DFT results

Calculations on Cu2TiSe2Te (Imm2) (-1.5% biaxial strain in the (001) plane) with mBJ yield a m_e* of 1.15 m0.